Computed values

Compound & Space group & Functional & Result \\
\hline
BaGa2SiS6 & P1 & DFT-r2SCAN & rms displacement along one axis at 298 K (Ba) 0.144 Å; rms displacement along one axis at 298 K (Ga) 0.100 Å; rms displacement along one axis at 298 K (Si) 0.093 Å; rms displacement along one axis at 298 K (S) 0.107 Å \\
manganese indium gallium oxide (MnInGaO4) & #74 & r2SCAN+U & rms displacement along one axis at 298 K (Mn) 0.078 Å; rms displacement along one axis at 298 K (In) 0.066 Å; rms displacement along one axis at 298 K (Ga) 0.064 Å; rms displacement along one axis at 298 K (O) 0.075 Å \\